Crystal, Symmetry, System, Theory, Remark, Result
C8H6BrN3O2, P-1, "(001) biaxial strain, ε = +1.2%", rVV10, -, directionally averaged hole effective mass (harmonic mean) 2.190 m0; energy difference ΔE with respect to the unstrained lattice 0.316 meV atom⁻¹; mean in-plane normal stress in the tension-positive convention 0.365 GPa
Hg3Zn5S6Te2, P3m1, uniaxially strained by +0.5% along [0001], hybrid DFT (HSE06), -, calculated energy band gap 0.57 eV
Ba2TlNbO6, R-3, -, mTASK, -, effective mass of electrons 0.31 m0
Mn4Fe7RhSi4, P-43m, -, MACE-MPA-0 (machine-learned potential), -, formation enthalpy -0.37 eV/atom
In2CoAu3Sn3, P3m1, -, r2SCAN+rVV10, not the ground state, D(E) averaged from about 0.2 eV below to about 0.2 eV above E_F 0.490 states/eV per atom; degree of spin polarisation around E_F -42.31 %; largest local magnetic moment (spin contribution) 2.179 μ_B
MgHg2SSe2, Cmc21, -, mBEEF, -, directionally averaged hole effective mass (harmonic mean) 0.297 m0
C6Al2Cl10N2S4, P-1, P = 1.5 GPa, HISS, doubtful, directionally averaged hole effective mass (harmonic mean) 3.897 m0
InGa3BP5, R3m, -, DFT (r2SCAN), -, effective mass of electrons 0.20 m0
InGa3N4, R3m, on the lattice of InAl3N4, DFT (r2SCAN), -, c33 445.4 GPa; c44 68.28 GPa; VRH Poisson's ratio 0.334; polycrystalline longitudinal elastic wave velocity v_l 7.168 km s⁻¹; aggregate shear-wave velocity V_S 3.578 km s⁻¹; θ_D from the mean sound velocity 527.4 K
famatinite (Cu3SbS4), -, -, DFT (LDA), -, D(E) averaged from about 0.2 eV below to about 0.2 eV above E_F 0.205 states/eV per atom
C26H8I2F14N2O4, P-1, -, optB88-vdW, doubtful, effective mass of electrons 3.48 m0
Li6PO5I, F-43m, "(001) biaxial strain, ε = +3%", MS0, -, effective mass of electrons 0.52 m0
BeZnO2, I-42d, -, DFT-PBEsol, -, modulus of rigidity (Hill average) 83.50 GPa; E_Hill 216.5 GPa; c11 265.6 GPa; c12 146.5 GPa; c13 143.7 GPa
SnWS2Se2, C2/m, -, rVV10, -, formation enthalpy -0.37 eV/atom
Ga2Al5P7, R3m, -, DFT-PBEsol, -, directionally averaged hole effective mass (harmonic mean) 0.344 m0
Ti2PdSb3, P-4m2, -, r2SCAN-L, -, D(E) averaged from about 0.2 eV below to about 0.2 eV above E_F 0.661 states/eV per atom
Y3Ga3Zn2N2, R-3m, -, DFT-PBEsol, -, volume 18.7 A^3/atom
TiNi4In3, I4/mmm, -, DFT (r2SCAN), -, volume 14.6 A^3/atom
Mn2FeSi, F-43m, -, DFT-PBEsol, doubtful, θ_D from the mean sound velocity 655.6 K
Nb5V2, R-3m, -, OFR2, -, calculated energy band gap 0.00 eV
TiPt7, P-6m2, -, AM05, doubtful: it includes the strain energy of another functional's geometry, formation enthalpy -0.38 eV/atom
MgCu2SiTe3S, Pc, -, DFT-PBEsol, -, formation enthalpy -0.34 eV/atom
PtNi4, I4/mmm, FM ordering, v2-sregTM, -, D(E) averaged from about 0.4 eV below to about 0.4 eV above E_F 1.283 states/eV per atom; degree of spin polarisation around E_F -62.94 %; largest local magnetic moment (spin contribution) 0.706 μ_B
CuS2TaO7, Cmcm, -, rev-vdW-DF2, -, calculated direct band gap 0.826 eV